Simulation summary

Calculations on a Br atom occupying a Te lattice site ($\mathrm{Br_{Te}}$) (5-fold site) in Sc$_3$Te$_4$ [Cmmm] (1 out of 16) with DFT (LDA) (remark: doubtful: it includes the strain energy of another functional's geometry) yield a substitution energy of -0.29 eV.
Calculations on a (110) slab of LaCN$_2$F (thickness ≈ 13 Å, indices referred to the ordered cell) with DFT-HSE06 yield an electron affinity of 1.89 eV.
Calculations on a (010) slab of PdNiAu$_2$Sn$_6$ [P2$_1$/c] (d$_{slab}$ = 12.8 Å) with r²SCAN+rVV10 yield a density of states within about 0.2 eV of the Fermi level of 0.384 states/eV per atom.
With r²SCAN+D4, we obtain for a (110) slab of Cu$_4$Zn$_4$Al [I4/mmm] (d$_{slab}$ = 11.0 Å) (remark: doubtful) a density of states within about 0.2 eV of the Fermi level of 0.256 states/eV per atom.
Calculations on a (11-20) film of LaY4Al2 (about 8 Å thick (on the ordered crystal's own axes), with Cd for the outermost Al) with DFT (LDA) yield a density of states within about 0.2 eV of the Fermi level of 1.186 states/eV per atom.
Calculations on a neutral Ga vacancy (site 3 of 6) in InGa6P5As2 [R3m] (42-atom cell) with DFT-HSE06 (remark: doubtful) yield a net spin moment of the cell of 0.500 μB and a largest spin moment on one atom of 0.069 μB.
With r²SCAN+SOC, we obtain for a (100) slab of PtCu$_2$Al [I$\bar{4}$m2] (d$_{slab}$ = 5.6 Å) a work function of 4.71 eV.
Calculations on a (110) slab of M-YTaO$_4$ (d$_{slab}$ = 9.5 Å) with r²SCAN+rVV10 yield an ionization potential of 5.51 eV.
With DFT (LDA), we obtain for a (110) slab of Ni$_4$AgAl$_5$ [P4/mmm] (d$_{slab}$ = 6.1 Å) a density of states within about 0.2 eV of the Fermi level of 0.470 states/eV per atom.
With mBEEF, we obtain for Sr2Bi2O7 [Imma] a theoretical widest gap near the Fermi level of 0.749 eV and a theoretical gap between filled and empty levels of 0.749 eV.
Calculations on a (10$\bar{1}$1) slab of Ca$_6$Sn$_2$O [P$\bar{3}$m1] (d$_{slab}$ = 12.3 Å) with r²SCAN+D3(BJ)-ATM yield a work function of 3.08 eV.
With r²SCAN+rVV10, we obtain for a Se atom occupying a N lattice site ($\mathrm{Se_{N}}$) in Li$_8$N$_2$Te [I4$_1$md] (1 out of 8) a substitution energy of 0.06 eV.